r2SCAN run on Pd1 Si3 Ti3 V1 (Pm), neutral vanadium-on-Pd antisite defect, vs. pure elements, 32 atoms/cell finished: formation energy = 0.02 eV
r2SCAN run on Al2 O9 Sn1 Sr3 (P3̄m1), neutral vacancy on the Sr sublattice (site 2 of 2), vs. pure elements, 45 atoms/cell finished: formation energy = 10.04 eV
r2SCAN+D3(BJ) run on Cs2 F6 Ga1 Rb1 (Fm3̄m), neutral vacancy on the Rb sublattice, vs. pure elements, 40 atoms/cell finished: formation energy = 6.95 eV
r2SCAN+SOC run on ordered CdS₀.₆Te₀.₄ (Cm), neutral vacancy on the S sublattice (site 2 of 3), vs. pure elements, 30 atoms/cell (remark: doubtful: it includes the strain energy of another functional's geometry) finished: formation energy = 3.06 eV
LDA run on ordered CdS₀.₅Se₀.₅ (Pmmn), neutral S-on-Se antisite defect, vs. pure elements, 32 atoms/cell (remark: doubtful: it includes the strain energy of another functional's geometry) finished: formation energy = -0.16 eV
PBEsol run on orthorhombic MnNiGe, neutral Ge-on-Mn antisite defect, vs. pure elements, 24 atoms/cell finished: formation energy = 2.02 eV
r2SCAN run on NaBa3Ru2O9 (P-3m1), neutral Na-on-Ba antisite (site 1 of 2), 30-atom cell, from the pure elements finished: formation energy = 4.29 eV
r2SCAN+SOC run on Pd1 Sb1 Sr1 (I4₁md), neutral vacancy on the Sb sublattice, vs. pure elements, 30 atoms/cell (remark: doubtful: it includes the strain energy of another functional's geometry) finished: formation energy = 2.92 eV